Calculated properties

1. MoN [No. 156], vanadium-for-Mo substitution, 1/18 substitution: GAM density of states N(E) averaged over approximately EF ± 0.4 eV 0.579 states/eV per atom
2. Zr3PtPd2Al3 [No. 189]: PBEsol atomic volume 17.4 Å³ per atom
3. Sc3PtGa5 [No. 189], (10-10) surface plane, slab thickness = 22.9 Å: r²SCAN average nearest-neighbor distance 2.636 angstrom, separation of the film's two opposite outermost atomic planes 21.79 angstrom, minimum atomic pair distance r_min 2.546 angstrom
4. Tl2ReCl6 [No. 225], Pb-for-Tl substitution (PbTl), 1/8 substitution: HSE06 (remark: not the ground state; doubtful: the cell's symmetry or starting geometry may have kept it from a lower structure) calculated widest band gap in the vicinity of the Fermi level 2.278 eV, calculated E_gap (HOMO-LUMO) 0.000 eV